DFT results

α-cristobalite SiO<sub>2</sub>(101) surface with 4.9 single silanol groups per nm², C atom (in C8H24N4Ta; bonded to 3 H and N; one of 8 alike) of the adsorbed product of the step O-H* + Ta(NMe2)5 → O-Ta(NMe2)4* + HNMe2, coverage 0.61 per nm² by PBEsol ΔSCF on r²SCAN+rVV10 geometries (remark: its lab check passed, but had no case like this; the product may have lower forms) -> carbon 1s ionisation energy referred to the adsorbate-free surface's vacuum level after calibration against a single measured line 291.05 eV
hydroxylated (0001) surface of α-Al<sub>2</sub>O<sub>3</sub> with a bridging OH density of 15.3 nm⁻², C atom (bonded to 3 H and Zn; one of 2 alike) of intact adsorbed ZnMe2, coverage 0.73 per nm² by PBEsol ΔSCF on r²SCAN+rVV10 geometries (remark: its lab check passed, but had no case like this) -> carbon 1s ionisation energy referred to the adsorbate-free surface's vacuum level after calibration against a single measured line 288.05 eV
Ru(0001) with a quarter monolayer of atomic oxygen adsorbed at hcp hollows in a (2×2) arrangement, C atom (in CO; bonded to O, and to Ru of the surface) of the adsorbed product of the step Ru(dmbd)(CO)3 → Ru(dmbd)(CO)2* + CO* (dmbd = 2,3-dimethylbutadiene), coverage 0.99 per nm² by RPBE ΔSCF on r²SCAN+rVV10 geometries (remark: its lab check passed, but had no case like this; the product may have lower forms) -> binding energy of the C 1s photoemission line (zero at the Fermi level, calibrated using one measured line) 285.43 eV
bare W(110), C atom (bonded to 3 H and C; one of 2 alike) of intact adsorbed 3-hexyne, coverage 0.88 per nm² by RPBE ΔSCF on r²SCAN+rVV10 geometries (remark: its lab check passed, but had no case like this) -> binding energy of the C 1s photoemission line (zero at the Fermi level, calibrated using one measured line) 284.83 eV
Mo(110) surface with a 1/2 ML (2×1) oxygen overlayer in threefold sites, C atom (in CH3; bonded to 3 H, and to 3 Mo of the surface) of reacted AlMe2(OiPr) (split into C4H10AlO (on Mo and O) and CH3 (on Mo)), coverage 0.89 per nm² by RPBE ΔSCF on r²SCAN+rVV10 geometries (remark: its lab check passed, but had no case like this; other products may be lower) -> binding energy of the C 1s photoemission line (zero at the Fermi level, calibrated using one measured line) 283.91 eV
hydroxylated monoclinic HfO2(-111), with 2.3 terminal OH and 2.3 bridging OH per nm², C atom (bonded to 2 H, C and Si) of intact adsorbed Si(nPr)Cl3, coverage 0.76 per nm² by PBEsol ΔSCF on r²SCAN+rVV10 geometries (remark: its lab check passed, but had no case like this; at best metastable, as a reacted form is lower) -> carbon 1s ionisation energy referred to the adsorbate-free surface's vacuum level after calibration against a single measured line 289.40 eV
clean Ir(111), C atom (in C2H6In; bonded to 3 H and In; one of 2 alike) of the adsorbed product of the step InMe3 → InMe2* + Me*, coverage 0.98 per nm² by r²SCAN ΔSCF on r²SCAN+rVV10 geometries (remark: its lab check passed, but had no case like this; the product may have lower forms) -> binding energy of the C 1s photoemission line (zero at the Fermi level, calibrated using one measured line) 282.59 eV
gaseous di-sec-butylamine (HNsBu2), C atom (bonded to 3 H and C; the highest in binding energy of 3 such), isolated molecule by PBEsol ΔSCF on r²SCAN+rVV10 geometries -> C 1s XPS binding energy on the vacuum scale with single-line experimental calibration 290.55 eV, XPS chemical shift of C 1s vs. C bonded to 4 H in CH<sub>4</sub>(g) -0.29 eV
dimerized Si(100) (2×1) with a monolayer of H, one on each dimer atom, C atom (in C5H5Ru; bonded to H, 2 C and Ru; one of 5 alike) of the adsorbed product of the step Si-H* + RuCp2 → Si-Ru(C5H5)* + CpH, coverage 0.85 per nm² by PBEsol ΔSCF on r²SCAN+rVV10 geometries (remark: its lab check passed, but had no case like this; the product may have lower forms; less sure, as electrons probably drifted into a level that the hole pulls down) -> carbon 1s ionisation energy referred to the adsorbate-free surface's vacuum level after calibration against a single measured line 289.74 eV
bare NiAl(110), C atom (bonded to 3 H and Si; one of 3 alike) of intact adsorbed SiMe3(OMe), coverage 1.08 per nm² by RPBE ΔSCF on r²SCAN+rVV10 geometries (remark: its lab check passed, but had no case like this; the hole is probably overscreened in this small cell) -> binding energy of the C 1s photoemission line (zero at the Fermi level, calibrated using one measured line) 284.80 eV
clean Cu(111), C atom (bonded to H and 2 N; C-N 1.32 to 1.34 Å) of intact adsorbed 1,2,4-triazole, coverage 1.14 per nm² by r²SCAN ΔSCF on r²SCAN+rVV10 geometries (remark: its lab check passed, but had no case like this; a charge-transfer final state, so the main line may lie higher) -> binding energy of the C 1s photoemission line (zero at the Fermi level, calibrated using one measured line) 286.56 eV
amorphous InGaZnO<sub>4</sub> with 6.9 OH groups/nm², C atom (in C5H8InO3; bonded to H and 2 C) of the adsorbed product of the step O-In(acac)2* + H2O → O-In(OH)(acac)* + Hacac (earlier: In(acac)3 binds at O-H and loses acac as Hacac), coverage 0.86 per nm² by HSE06 ΔSCF on r²SCAN+rVV10 geometries (remark: its lab check passed, but had no case like this; one small patch, and a learned potential made the glass; the surface is metastable, as it has a lower form; the product may have lower forms) -> carbon 1s ionisation energy referred to the adsorbate-free surface's vacuum level after calibration against a single measured line 288.91 eV